| Crystal | System | Method | Remark | Result |
|---|---|---|---|---|
| amorphous InGaZnO₄ quenched at 3 K/ps | In atom (neighbours O at 2.04, 2.11, 2.18, 2.21 and 2.23 Å; nearest metal Zn at 3.03 Å; 4.99 Å from the defect) at an O vacancy (charge +1; the missing O was bonded to 3 In; nearest metals In at 2.1 Å, In at 2.2 Å, In at 2.3 Å, Zn at 2.9 Å and Ga at 3.4 Å) | HSE06 on r2SCAN geometries | a learned potential made the glass; this form is never the stable one in HSE06 | local s spin magnetization inside the PAW sphere 0.009 electrons; p-orbital spin population in the atom's PAW sphere 0.006 electrons; d contribution to the atomic spin moment inside the PAW sphere 0.001 electrons |
| bare α-Al2O3(0001) | As atom (bonded to 3 H, and to Al of the surface) of intact adsorbed AsH3, coverage 0.73 per nm² | HSE06 ΔSCF on r2SCAN+rVV10 geometries | not checked against measurements | ΔBE(As 3d5/2) vs. gas-phase AsH₃ (reference As bonded to 3 H) 0.59 eV |
| silica | O recoil, α-quartz lattice, CN = 2 (Si), N_atoms = 180, T = 0 K, angle of recoil to [0001] ≈ 3°, to an outward bond vector = 68°, impact parameter b = 1.2 Å for O at 3.0 Å along the recoil direction, E_PKA = 14.3 eV, single run | HSE06 on r2SCAN geometries | not checked against measurements | stored energy of the relaxed damage 8.10 eV |
| second intermediate in the aqueous cleavage of the Si-Si bond of SiH(OH)-SiH2 in the ring SiH(OH)(SiH2)4 (a cluster model of amorphous silicon) by HF2⁻ | 3 further explicit waters, etchant at 1 mol/L, associative path; at this point: with the bond broken and a new group on the center | B3LYP-D4/C-PCM | - | interatomic distance r(Si-Si) for the bond to the departing group 4.156 Å; Si–F distance to the incoming group 1.640 Å; angle between the newly bound group and the leaving group at the reaction center 159 deg |